Simulation summary

Calculations on a Ta_Hf center in hafnium oxide [Pca21] (defect charge 0, electron spin 1/2, point symmetry ~C1) with DD-PBE0 on HSE06 geometries (remark: the electron may be partly the host's own) yield a sum of Hf atomic spin populations of 0.06 electrons, a sum of O atomic spin populations of 0.24 electrons and a sum of Ta atomic spin populations of 0.70 electrons.

With non-spin-polarized r²SCAN+rVV10//rev-vdW-DF2 in VASP, we obtain for the reaction Al(Me-amd)I* → AlI* + Me-amd* on NiAl(100) (Me-amd: N,N'-dimethylacetamidinate) (remark: the same calculation in rev-vdW-DF2 missed its lab check; these minima needn't be the lowest) a forward activation energy from the local minimum immediately preceding the transition state of 0.043 eV and an ETS − E(local minimum just after the TS) of 1.154 eV.

Calculations on aqueous [TiCl4(H2O)2]⁻ (octahedral, doublet) with B3LYP-D4/C-PCM with no outer waters yield an oxygen–hydrogen bond length for the most positive hydrogen of 0.972 Å, a vibrational zero-point energy of 139.8 kJ/mol and a coordination number of Ti of 6.

Calculations on the reaction As-Se + HCl → As-Cl + H-Se of one molecule with one As-Se bond in As2Se3 glass (local geometry of one site picked for low-energy transition and final states: 2.43 Å bond from the attacked As (3 Se ligands) to the leaving Se (bound to 2 As, 88° apart)) with rev-vdW-DF2 on r²SCAN+rVV10 geometries (remark: barely checked against measurements; a learned potential made the glass; probably about 0.2 eV too low, to judge by coupled cluster on molecules; the highest of 2 saddles; a higher saddle may lie on the way) yield a transition-state energy relative to the gas-phase molecule and pristine glass of 0.24 eV and an activation energy Ea from the lowest-energy pre-reaction state at the bond of 0.36 eV.

Calculations on a Na_Ir center in iridium oxide [P42/mnm] with RPBE on r²SCAN geometries (remark: not checked against measurements) yield a solution energy of Na relative to bulk Na and bulk Ir of -0.66 eV.

Calculations on an adlayer of chd on Rh(100) (1.16 nm² cell, chd: 1,3-cyclohexadiene) with optB88-vdW//rev-vdW-DF2 (remark: not checked against measurements; at best metastable in rev-vdW-DF2; a forced packing, past saturation; lies above a mixture of thinner and denser layers in rev-vdW-DF2) yield an average binding energy per adsorbate at 4.3 per nm², with negative meaning bound of -0.86 eV.

Calculations on the etch reaction AlF3(s) + 2 N2H4(g) → AlF3(N2H4)2(g) of crystalline AlF3 [R-3c] with RPBE//r²SCAN+rVV10 (remark: only r2SCAN+rVV10 has a lab check's verdict) yield an overall reaction energy per atom removed of -0.30 eV.

Calculations on a Li_C center in diamond (carbon) (charge 0, spin 3/2, about C3v symmetry, nucleus: Li with 4 C at 1.74 to 1.78 Å, part of the defect, 1.74 Å from the atom with the most spin) with HSE06 yield an a_iso(⁷Li) of -4.74 MHz, a ⁷Li dipolar hyperfine coupling T (A∥ = a_iso + 2T) of 0.63 MHz, a ⁷Li quadrupolar coupling constant CQ of 0.00 MHz, an atomic spin population (Voronoi partitioning) of 0.316 electrons, a net s-electron spin within the atom's projector augmented-wave sphere of 0.001 electrons and a PAW-sphere p spin population of the atom of 0.100 electrons.

Calculations on CH2C(CH2)NCHC adsorbed on the Si-terminated NiSi2(111) surface precovered with 15.6 Si atoms/nm² (1.15 nm² surface supercell) with r²SCAN+rVV10//rev-vdW-DF2 (remark: the same calculation in rev-vdW-DF2 missed its lab check on clean surfaces; the surface itself rearranges) yield a formation energy relative to CH4(g), NH3(g) and H2(g) of 7.44 eV and an adsorption energy relative to that on the clean surface (positive = destabilized) of 0.67 eV.

Calculations on the (S_N + Be_Al) complex in 2H-aluminum nitride (q = +1, S = 1/2, approximate Cs symmetry) with PBEsol on HSE06 geometries yield a sum of Al atomic spin populations of 0.03 electrons, a sum of Be atomic spin populations of 0.01 electrons, a sum of N atomic spin populations of 0.92 electrons and a sum of S atomic spin populations of 0.04 electrons.

Calculations on gaseous Zr(OMe)4(CO) (name: carbonyltetramethoxozirconium) with G0W0@ωB97X-D3(BJ)//ωB97X-D3(BJ) (remark: not checked against measurements) yield a negative of the energy of occupied level 1 relative to vacuum, counted from the highest, degenerate levels grouped of 9.9 eV, a negative of the energy of occupied level 2 relative to vacuum, counted from the highest, degenerate levels grouped of 10.1 eV, a negative of the energy of occupied level 3 relative to vacuum, counted from the highest, degenerate levels grouped of 10.5 eV, a negative of the energy of occupied level 4 relative to vacuum, counted from the highest, degenerate levels grouped of 11.1 eV, a negative of the energy of occupied level 5 relative to vacuum, counted from the highest, degenerate levels grouped of 14.0 eV and a negative of the energy of occupied level 6 relative to vacuum, counted from the highest, degenerate levels grouped of 14.8 eV.

Calculations on interstitial Mg in GaAlSb2 [P-4m2] (an ordered alloy) with r²SCAN+rVV10 with HSE06 band edges (remark: a lower state may be missing; the guest may have taken a host atom's site; spin-orbit coupling matters here, and is left out) yield a (+2/0) charge transition level above the VBM of 0.53 eV and a (+2/0) charge transition level below the CBM of 0.56 eV.

Calculations on a single Ti adatom on Ti(0001) under 3% of biaxial tension with r²SCAN+rVV10 (remark: not checked against measurements) yield an Ed (hopping, easiest direction) of 0.236 eV.

With rev-vdW-DF2, we obtain for the band of the rock of CH2 bonded to O and Ru (mixed with the twist of CH2 bonded to O and Ru; one mode per cell) at the reacting site after the step OMe* → H2C=O* + H* (earlier: OMe is adsorbed alone) on clean Ru(0001) (1.0 nm² supercell) (remark: not checked against measurements; the product may have lower forms) an infrared intensity per cell for polarization perpendicular to the surface of 0.0 km/mol.

Calculations on Au on Zr's site in monoclinic ZrO2 [P21/c] (charge +2, spin 1/2, about C1 symmetry, nucleus: O with 3 Zr at 2.17 to 2.24 Å, with the most spin) with r²SCAN on HSE06 geometries (remark: in a test radical the isotropic part was over 25% off the all-electron value) yield a ¹⁷O hyperfine coupling (Axx + Ayy + Azz)/3 of -88.6 MHz and a ¹⁷O anisotropic HFCC A_aniso (A∥ = A_iso + 2A_aniso) of -110 MHz.

Calculations on the reaction of gaseous TaI5 with 3 Al(CH3)3(g) to give solid Al3Ta, 2 C2H6(g) and 5 CH3I(g) with r²SCAN+rVV10//rev-vdW-DF2 (remark: this method missed its lab check, putting depositions too far uphill) yield a ΔEel for the reaction of 0.82 eV, a ΔG at 200 °C with each gas at 1 bar of 0.05 eV, a ΔG at 300 °C with each gas at 1 bar of -0.14 eV and a ΔG at 400 °C with each gas at 1 bar of -0.32 eV.